[rev-vdW-DF2] hexagonal TaCrS4 (P-6m2), +3% (0001) biaxial strain: DOS within ~0.2 eV of E_F = 0.554 states/eV per atom, elastic strain energy = 23.06 meV/atom, mean in-plane stress σ_∥ (positive = tensile) = 6.678 GPa
[DFT (r2SCAN)] hexagonal MoSnSe4 (P-6m2), +2.25% equibiaxial strain in (0001), other strain components zero: DOS within ~0.2 eV of E_F = 0.203 states/eV per atom
[PBE+D3(BJ)] hexagonal MoTaSe4 (P-6m2), +2.4% strain applied along the [1-100] axis: DOS within ~0.2 eV of E_F = 0.435 states/eV per atom, elastic strain energy = 5.480 meV/atom, stress along the uniaxial loading direction (positive for tension) = 3.584 GPa
[DFT-PBE] hexagonal HfN (P63/mmc), -2% (0001) biaxial strain: DOS within ~0.2 eV of E_F = 0.277 states/eV per atom, elastic strain energy = 18.70 meV/atom, mean in-plane stress σ_∥ (positive = tensile) = -12.81 GPa
[RPBE] MoSi2-type CuHf2 (I4/mmm), +2.4% [001] uniaxial strain, lateral dimensions fixed: DOS within ~0.2 eV of E_F = 0.493 states/eV per atom, ⟨v_F⟩ = 4.012 10⁵ m/s
[DFT-PBEsol] Pr2SnGe2 (P4/mbm): DOS within ~0.2 eV of E_F = 3.119 states/eV per atom, spin polarization near the Fermi level = 83.84 %, max. atomic spin moment m_s = 1.998 μ_B
[DFT-PBEsol] HfWN2 (P-6m2), +1.5% biaxial strain in the (0001) plane: DOS within ~0.2 eV of E_F = 0.395 states/eV per atom, ⟨v_F⟩ = 3.070 10⁵ m/s, elastic strain energy = 7.888 meV/atom, mean in-plane stress σ_∥ (positive = tensile) = 7.483 GPa
[DFT (r2SCAN)] tetragonal CrMoSr2O6 (P4/mmm), +2% (001) biaxial strain (remark: not the ground state): DOS within ~0.2 eV of E_F = 0.208 states/eV per atom, spin polarization near the Fermi level = -39.88 %, max. atomic spin moment m_s = 2.586 μ_B
[DFT-PBE] trigonal Al2Ni (P-3m1): DOS within ~0.2 eV of E_F = 0.417 states/eV per atom
[DFT-PBE] cubic NbN, at p = 8 GPa: DOS within ~0.2 eV of E_F = 0.445 states/eV per atom, ⟨v_F⟩ = 8.633 10⁵ m/s
[DFT-PBE] orthorhombic Ca2Li2SbAs (Pmm2): DOS within ~0.2 eV of E_F = 0.192 states/eV per atom
[DFT-PBEsol] tetragonal Ga2ScYN4 (P4/mmm) (remark: doubtful): DOS within ~0.2 eV of E_F = 0.061 states/eV per atom
[DFT-PBE] HfTi3C2N2 (Pmm2): DOS within ~0.2 eV of E_F = 0.274 states/eV per atom
[DFT (LDA)] trigonal GaBNAs (P3m1): DOS within ~0.2 eV of E_F = 0.201 states/eV per atom
[WC] tetragonal InH2F (P4/mmm): DOS within ~0.2 eV of E_F = 0.068 states/eV per atom
[DFT-PBEsol] W6Mo (Fmmm), +0.75% uniaxial strain along [010]: DOS within ~0.2 eV of E_F = 0.470 states/eV per atom, elastic strain energy = 1.011 meV/atom, stress along the uniaxial loading direction (positive for tension) = 3.172 GPa